Calculated properties

Q: What does r2SCAN+U give for V3Fe3Li4Sb2O16 (space group P1)?
A: The sizes of spin moments (with spin-orbit coupling, Fe) is 3.92 μB, the sizes of spin moments (with spin-orbit coupling, V) is 1.44 μB and the net spin moment (with spin-orbit coupling) is 9.00 μB per formula unit.